Computed values

[BEEF-vdW] IrRh4Al5 (space group P4/mmm), neutral Al vacancy (site 3 of 3), 40-atom cell, from the pure elements (remark: doubtful: it includes the strain energy of another functional's geometry): ΔE_f = 1.95 eV
[r²SCAN+rVV10] Sn2NiF6 (space group P-3), nanosheet, 1 layer (remark: doubtful): harmonic average of the effective mass of holes over crystal directions = 4.704 m_0